Tl3AsO4 (space group No. 218)
functional: HSE
theoretical band gap: 2.33 eV

ZrMo2Se4Te2 (space group No. 8), -1.5% biaxial strain parallel to (010)
functional: HISS+SOC
theoretical band gap: 0.44 eV

LuSiNO2 (space group No. 74), cell parameters taken from LuTiNO2
functional: HSE
theoretical band gap: 2.64 eV

C8H6S2 (space group P21/c), +2.4% shear strain between [001] and [010]
functional: HSE06+D3(BJ)
theoretical band gap: 3.40 eV

ThCuPO (space group No. 129), +2% biaxial strain parallel to (110)
functional: HSE
theoretical band gap: 0.00 eV

Ag2CdSnS2Se2 (space group No. 39)
functional: HSE
theoretical band gap: 0.00 eV

CuNbO3 (space group No. 148), cell parameters taken from MnNbO3
functional: HSE
theoretical band gap: 2.40 eV
measured: unstrained CuNbO3 (phase not stated): band gap 2.0 eV (approximate)

Pd2AuTe6 (space group No. 162), -2.4% biaxial strain parallel to (0001)
functional: HSE
theoretical band gap: 0.00 eV

beta-MoSi2 (space group No. 180), -3% [0001] uniaxial strain
functional: r²SCAN
remark: doubtful: the gap is so narrow that the bands may be crossed or inverted
theoretical band gap: 0.12 eV

Cu2CdSnTe4 (space group No. 1)
functional: r²SCAN
theoretical band gap: 0.00 eV

MgPb2Sn2Se5 (space group No. 160)
functional: HSE
theoretical band gap: 0.30 eV

B6As5Sb (space group No. 8), +2% equibiaxial strain in (001), other strain components zero
functional: GFN1-xTB (tight binding)
theoretical band gap: 0.99 eV

Ba2IrZnSe6 (space group Fm-3m)
functional: r²SCAN
theoretical band gap: 0.00 eV

BaAg2As2 (space group No. 139), under 4 GPa pressure
functional: HSE
theoretical band gap: 0.00 eV

HfTiNi (space group No. 62)
functional: OFR2
theoretical band gap: 0.00 eV

VNi2Se6 (space group C2/m)
functional: HSE12s
theoretical band gap: 0.00 eV